DFT results

* Sn3SiGe in Imma, No. 74: GGA-PBEsol compression modulus 52 GPa
* NaAu3TiTe4 in P-43m, No. 215, Se atom occupying a Te lattice site (Se_Te), x_Se = 25%: HSE calculated width of the largest electronic gap close to E_F 1.182 eV, calculated E_gap (HOMO-LUMO) 1.182 eV
* monoclinic Cu2SiS3 in Cc, No. 9, (010) face, slab thickness = 5.5 Å: DFT-LDA (remark: doubtful: it includes the strain energy of another functional's geometry) surface energy γ 0.66 J m⁻²
* Sc4Ru7Ge6 in Im-3m, No. 229, Si atom occupying a Ge lattice site (Si_Ge), substitution level 1/12: PET-OMAD-S (machine-learned potential) substitution energy -0.48 eV
* CsGaCl3 in P-1: r²SCAN calculated direct gap E_g,dir 4.326 eV
* Na2AgPO4 in I-42m, No. 121, neutral P vacancy defect (Vac_P), supercell size: 32 atoms: MS2 net μ_spin per cell 1 μB, maximum atom-resolved spin moment 0.303 μB
* La2YLuO6 in P21/c: r²SCAN calculated width of the largest electronic gap close to E_F 4.794 eV, calculated E_gap (HOMO-LUMO) 4.794 eV
* TaMoN in R3m, (11-20) surface, 5.9 Å film: rev-vdW-DF2 work function φ 3.54 eV
* Nb3W2Mo in P4mm, No. 99, (110) face, slab thickness = 6.8 Å: GGA-PBEsol surface energy γ 3.01 J m⁻²
* VCu4Ru4 in I4/mmm, No. 139: HSE (remark: doubtful: it includes the strain energy of another functional's geometry) mixing energy relative to VRu8 and VCu8 in the I4/mmm structure 143.0 meV per atom
* TiNbRu2 in P4/mmm, V substituting for Nb, 1 in 8: HSE (remark: doubtful: the cells may differ in a second way, such as a distortion that only some of them made, so their differences needn't come from the stated change) electronic density of states near the Fermi level (within about 0.4 eV) 0.564 states/eV per atom
* Cu2PSe4 in I-42m, (101) surface, 14.5 Å film: HISS work function φ 6.15 eV
* K2AgCoH6 in P-3m1, No. 164, (11-20) face, slab thickness = 11.2 Å: r²SCAN calculated band gap 1.74 eV
* BaAl2S4 in P4/nbm, No. 125, (100) face, slab thickness = 15.3 Å: r²SCAN surface energy γ 0.28 J m⁻²
* SrGaAlSe4 in P4/nbm, No. 125, (101) face, slab thickness = 12.0 Å: HSE surface energy γ 0.56 J m⁻²
* ScZrN2 in P4/mmm, No. 123, (110) face, slab thickness = 9.0 Å: HSE electronic density of states near the Fermi level (within about 0.2 eV) 0.142 states/eV per atom
* Y4RuIr2 in R-3m, No. 166, (0001) face, slab thickness = 15.5 Å: HSEsol (remark: doubtful: it includes the strain energy of another functional's geometry) surface energy γ 0.97 J m⁻²
* FeCo2Ni in P3m1, No. 156: GGA-PBEsol (remark: doubtful) elastic stiffness coefficient c13 112.7 GPa, elastic stiffness coefficient c33 414.4 GPa, elastic stiffness coefficient c44 89.81 GPa, maximum atom-resolved spin moment 2.234 μB, Poisson's ratio (Voigt–Reuss–Hill average) 0.290
* Ta2MoPd in P4/mmm, No. 123, Fe atom occupying a Mo lattice site (Fe_Mo), substitution level 1/8: PET-OMat-S (machine-learned potential) substitution energy 0.64 eV
* Ga3Al2N4P in Cm, No. 8, Hg atom occupying an Al lattice site (Hg_Al) (site 1 of 2), substitution level 1/6: rev-vdW-DF2 (remark: doubtful: it includes the strain energy of another functional's geometry) substitution energy 4.81 eV
* Mo2NiAl9 in P1, No. 1, neutral interstitial N (N_i), 36-atom cell, chemical potentials of the pure elements: GGA-PBEsol formation energy -0.25 eV
* Mg5Zn3 in C2/m, No. 12, Au atom occupying a Zn lattice site (Au_Zn) (next to 8 Mg and 4 Zn), substitution level 1/12: GGA-PBEsol (remark: doubtful) electronic density of states near the Fermi level (within about 0.4 eV) 0.319 states/eV per atom
* CsRb4F5 in C2/m, No. 12: HSE heat of formation -2.72 eV atom⁻¹
* Cs2ZnSnSe4 in I-42m, No. 121: r²SCAN (remark: doubtful) m_e* 0.60 m₀